Crystal; Space group; Method; Electron effective mass m* [m₀]
ordered Mg0.5Hg0.5Se; Pm, No. 6; PBEsol; 0.07